Task: estimate the DFT (r2SCAN) result for Ga2 O5 Zn2 (Pmc2₁).
Answer: cell volume per atom 10.8 Å^3/atom

Task: estimate the DFT (r2SCAN) result for B1 Rh1 Sc1 (P-62m).
Answer: G-modulus 113 GPa and Young's modulus E 283 GPa

Q: What does DFT (r2SCAN) give for Sc2SbSe (Pmmn)?
A: The calculated density is 5.16 g/cc, the decomposition energy (negative if stable) is 33 meV per atom, the cohesion energy is 4.74 eV/atom and the Fermi-level density of states is 0.44 per eV per atom.

Task: estimate the r2SCAN+rVV10 result for Ge1 S1 Se1 (P2₁/c).
Answer: theoretical VBM–CBM gap 2.08 eV

Q: What does r2SCAN+rVV10 give for Gd2SnO4 (P21/c)?
A: The formation energy from the elements is -3.10 eV/atom.

Q: What does r2SCAN with spin-orbit coupling in second variation give for ordered FeGa₀.₅Al₀.₅ (Pmmm)?
A: The orbital magnetic moment of the most magnetic atom (r2SCAN) is 0.055 μB.

Task: estimate the DFT (r2SCAN) result for Al1 N4 Ta1 Ti1 (Imma).
Answer: formation energy from the elements -1.41 eV/atom

Q: What does DFT (r2SCAN) give for potassium cyanide (KCN) (P4mm)?
A: The calculated density is 1.82 g/cc, the decomposition energy (negative if stable) is 167 meV per atom and the cohesion energy is 4.75 eV/atom.
Experiment gives KCN (Fm-3m) a density of 1.56 g/cm³ (given as specific gravity).

Task: estimate the r2SCAN+U+rVV10 result for Ni1 O5 P1 Y1 (P-1).
Answer: highest magnetic moment on any atom 1.66 μB, saturation magnetization 0.00 T and ferromagnetic stabilization energy relative to the lowest competing magnetic order -1 meV per magnetic atom

Q: What does r2SCAN+rVV10 give for Br1 Gd1 I1 (P6₃mc)?
A: The highest magnetic moment on any atom is 7.35 μB, the saturation magnetization is 0.00 T and the ferromagnetic stabilization energy relative to the lowest competing magnetic order is -1 meV per magnetic atom.

Task: estimate the hybrid HSE06, quasi-harmonic to first order result for N2 W1 Zn1 (R3m).
Answer: average linear thermal expansion coefficient at 300 K (HSE06) 4.9 10⁻⁶/K, HSE06 mean CLTE, 300 K to 1000 K 6.1 10⁻⁶/K, HSE06 Grüneisen parameter γ at 300 K 1.40 and isochoric temperature derivative of pressure at 300 K from the HSE06 hybrid functional 4.01 MPa/K

Q: What does DFT (r2SCAN) give for FePdAl2 (Fm-3m)?
A: The G-modulus is 81 GPa and the Young's modulus E is 203 GPa.

Q: What does DFT (r2SCAN) give for Cr3 O7 Pt2 (P3)?
A: The cell volume per atom is 10.5 Å^3/atom.

Q: What does the RPA on the volume (on r2SCAN's orbitals) give for Ag1 B1 I4 (P-42c)?
A: The volume in the random-phase approximation is 36.33 Å^3/atom.

Task: estimate the r2SCAN+rVV10 result for In1 Sb3 (R-3m).
Answer: formation energy from the elements -0.03 eV/atom

Q: What does DFT (r2SCAN) give for N21 Ti14 W6 (P-31m) (spin polarisation off)?
A: The calculated density is 8.56 g/cc, the cohesion energy is 6.65 eV/atom and the Fermi-level density of states is 0.405 per eV per atom.

Q: What does r2SCAN+rVV10 give for Al2 S1 Te2 (P4₁)?
A: The formation energy from the elements is -0.76 eV/atom.

Q: What does DFT (r2SCAN) give for Ru3 Tc1 (P6₃/mmc)?
A: The theoretical VBM–CBM gap is 0.00 eV.

Q: What does DFT (r2SCAN) give for SrAl3B (P4/mmm)?
A: The calculated density is 3.30 g/cc, the decomposition energy (negative if stable) is 251 meV per atom, the cohesion energy is 3.83 eV/atom and the Fermi-level density of states is 0.18 per eV per atom.

Task: estimate the r2SCAN+rVV10 result for a (10-2)-oriented Bi3 Sb1 Te6 surface (P2₁/m).
Answer: surface formation energy 0.20 J m⁻²

Q: What does DFT (r2SCAN) give for K1 Ni1 O2 (C2/m)?
A: The decomposition energy (negative if stable) is 14 meV per atom.

Q: What does derived from the RPA on the spins' coupling (on r2SCAN+U's orbitals) give for FePdTeO6 (P312) (remark: too small to rank the orders)?
A: The ΔE_RPA = E(FM) − E(lowest antiparallel order) is 3 meV per magnetic atom.

Q: What does DFT (r2SCAN) give for the (310) surface of Ta3W (Pm-3n)?
A: The E_vac − E_F is 4.08 eV.

Q: What does DFT (r2SCAN) give for dysprosium vanadate (DyVO₄) (P2₁/c) (remark: 4f moments left out)?
A: The total magnetic moment per atom is 0.00 μB/atom.